Calculated properties

sublimation Mg4(OiPr)4(Me)4(s) → Mg4(OiPr)4(Me)4(g), molecular solid, P2/c, 2 f.u. per primitive cell | rev-vdW-DF2 (remark: this method missed its lab check on differences between like compounds; probably too high, as the crystal has no thermal expansion or disorder) | molar sublimation entropy Δ_subS_m(298 K, 1 bar) 256 J/(mol K)
sublimation Ba2(C9H19N4)4(s) → Ba2(C9H19N4)4(g) (C9H19N4 has SMILES CC(=CC(C)=NN(C)C)[N-]N(C)C), molecular crystal in the P-1 structure, primitive cell of 1 formula unit | rev-vdW-DF2 (remark: this method missed its lab check on differences between like compounds; probably too high, as the crystal has no thermal expansion or disorder; a very soft mode may overstate the entropy and pressure) | molar sublimation entropy Δ_subS_m(298 K, 1 bar) 307 J/(mol K)
solid Ga(CH2SiMe3)3 (CH2SiMe3 has SMILES C[Si](C)(C)[CH2-]), molecular crystal, space group P-1, Z = 2 in the primitive cell, hypothetical structure based on the In analogue | rev-vdW-DF2 (remark: this method missed its lab check on differences between like compounds; probably too high, as the crystal has no thermal expansion or disorder) | molar sublimation entropy Δ_subS_m(298 K, 1 bar) 278 J/(mol K)